Simulation summary

formula  symmetry  method  theoretical gap between filled and empty bands at the mesh's k-points, which can be wider than the band gap (0 if under 0.1 eV) [eV]
NaLiMn2O4  Imma, No. 74  PBE+U  0.00
Li3Co3AgO6  P1, No. 1  r2SCAN  0.45
Ba3RuMnO7  I4mm, No. 107  PBE+U  0.00
Zn4RhFeO7  P63/mmc, No. 194  r2SCAN  0.00
GdAgCl4  Pbcn, No. 60  PBE+U  2.92
ordered Hf0.75Ti0.25V2  R3m, No. 160  PBE  0.00
BaLu2V2O7  Imm2, No. 44  PBE+U  1.18
YCr3Fe9  Imm2, No. 44  PBE  0.00
EuCa4Zn5Ge5  P3m1, No. 156  PBE+U  0.00
RbTl2CrO3  Pnma, No. 62  r2SCAN  0.00
BiMn6CoO12  P1, No. 1  r2SCAN  0.00
Tl4MnInF9  Pmc21, No. 26  PBE+U  2.37